BeZnGe2As2P2 (C2); PBE+D3; enthalpy of formation: -0.17 eV atom⁻¹
WSSe, neutral point defect V_Se (site 3 of 3) in a sheet, 27 atoms/cell; PBEsol (remark: doubtful); EA: 4.43 eV
Pb2SSe(110) (P4/mmm), film thickness 12.0 Å; PET-MAD-S 1.6 (machine-learned potential); E_surf: 0.17 J/m^2
ScGaAl2O6 (R3), neutral point defect Al_Ga, 40 atoms/cell; PBEsol; mean outward displacement of first-shell atoms from the defect site: -0.057 angstrom; largest displacement magnitude among host-lattice atoms: 0.069 angstrom
indium monosulfide (R3m), sheet, 2 monolayers; LAK; EA: 4.35 eV
zirconia(100) (P42/nmc), film thickness 12.7 Å; LDA; ionization energy: 5.92 eV
dimanganese antimonide(100) (P4/nmm), film thickness 9.7 Å; PBEsol (remark: not the ground state); magnetic moment: 1.57 μB/atom
InAlO3 (C2/m); SevenNet-0 (machine-learned potential); enthalpy of formation: -2.31 eV atom⁻¹
CdBiS2Cl(001) (Pnma), film thickness 6.3 Å; LDA; EA: 4.65 eV
rock-salt NaCl (Fm-3m), (110) surface, 15.8 Å film; PBEsol; EA: 1.87 eV [measured: NaCl (rock salt, Fm-3m): electron affinity = 0.5 eV (single crystal, from lowering of Na work function at Na colloids in NaCl, photoconductivity versus photoemission threshold)]
SbNbS4 (P-6m2), point defect W_Nb, with 14.3% tungsten; PBE+D3(BJ); average DOS within approximately ±0.4 eV of the Fermi level: 0.501 states/eV per atom
wurtzite CdS (P63mc); HSE06@PBE; theoretical band-gap energy: 1.97 eV [measured: band gap = 2.4 eV (295 K)]
NiAl2(11-20) (P-3m1), film thickness 5.6 Å; MEAM (force field); E_surf: 1.23 J/m^2
CsK3Li2La2Cl12 (P-4m2); PBE (remark: doubtful: the cell and its end members may not have kept one structure); energy relative to the composition-weighted average of Cs2LiLaCl6 and K2LiLaCl6 in their Fm-3m forms: 0.477 meV atom⁻¹
hafnium titanate (P2/c); PBEsol; theoretical band-gap energy: 2.89 eV [measured: HfTiO4 (orthorhombic, Pbcn): optical gap = 3.42 eV (film, as deposited, indirect allowed transition, XPS Hf:Ti 0.48:0.52, optical absorption)]
γ′-TaCo3, point defect Nb_Ta, 1/8 substitution; PBEsol; average DOS within approximately ±0.4 eV of the Fermi level: 1.064 states/eV per atom